DFT results

DFT (r2SCAN) run on tetragonal NaLi(N3)2 in P-4 finished: volume = 13.4 Å^3/atom
r2SCAN+rVV10 run on monoclinic CaMnHgP2 in P2_1/m finished: volume = 20.7 Å^3/atom
hybrid DFT (HSE06) run on Sr2AlSbO6 in P4/mmm finished: volume = 11.9 Å^3/atom
DFT-PBEsol run on rhombohedral Sr2YN2 in R-3m finished: volume = 21.8 Å^3/atom